Simulation summary

Compound & Symmetry & Case & Theory & D(E) averaged from about 0.2 eV below to about 0.2 eV above EF [states/eV per atom] \\
\hline
Ni4GeSi3 & Pm & +2.25% shear strain between [100] and [001] & PBEsol & 0.301 \\